Calculated properties

tetragonal KMgP (P4/nmm, No. 129) / PET-MAD-S 1.6 (machine-learned potential) / volume 25.0 Å³/atom
rhombohedral Ga$_{2}$PdY (R-3m, No. 166) / vdW-DF3-opt1 / formation energy -0.75 eV/atom
NaAlNH (P63mc) / CAM-B3LYP / lowest optical phonon at the zone centre (negative if imaginary) 106.9 cm⁻¹
tetragonal ordered AgAl$_{0.5}$Ga$_{0.5}$S$_{2}$ (I-4, No. 82) / DFT-PBEsol / mean electron effective mass 0.18 m_e
tetragonal CdZr$_{2}$ (I4/mmm, No. 139) / BLYP / volume 23.5 Å³/atom
tetragonal Ir$_{3}$Si (P4/mmm, No. 123) / MACE-MPA-0 (machine-learned potential) / lowest optical phonon at the zone centre (negative if imaginary) 63.17 cm⁻¹
orthorhombic Ag$_{4}$Cl$_{2}$CuN (Immm, No. 71) / DFT-PBEsol / formation energy 0.10 eV/atom
PbSnSeTe (R3m) / PET-OMAD-S (machine-learned potential) / bulk modulus 45 GPa